r2SCAN-D4//ωB97X-D3(BJ) predicts that the gas-phase dissociation C6H5F → Ph + F (parent molecule: fluorobenzene) (remark: not checked against measurements) has a bond dissociation energy D_0 of 5.31 eV.
r2SCAN + Boltzmann transport with a constant mean free path gives hexagonal cuprous phosphide (r2SCAN-optimized geometry) (remark: this method missed its lab check; a component's sign depends on the scattering that is assumed) an ordinary R_H (B ∥ a, B → 0, 295 K) of 32.9 ×10⁻¹⁰ m³/C, an ordinary weak-field Hall coefficient at 295 K with the field along the c axis (negative for electron-like carriers) of 115 ×10⁻¹⁰ m³/C and an ordinary Hall coefficient R_0 in the weak-field limit at 295 K, averaged over directions (negative for electron-like carriers) of 60.3 ×10⁻¹⁰ m³/C.
DFT-LDA gives layered hexagonal (held flat) AlN with Mg on 12.5% of the cation sites and Sn on 12.5% of the cation sites (stress-free, one quasi-random Al36Mg6Sn6N48 cell) (remark: not checked against measurements) an energy relative to the wurtzite-type (B4) structure of 185.7 meV per formula unit.
TASK gives C on Si's site near the interface of SiO2 on 4H-SiC(1-100) (2.0 Å into the 4H-SiC from interface 1, at a site bonded to 4 C) (remark: one site in one model; one charge is only metastable; the same calculation in HSE06 missed its lab check) a defect level (-1/-2) above E_V of 4H-SiC of 3.25 eV.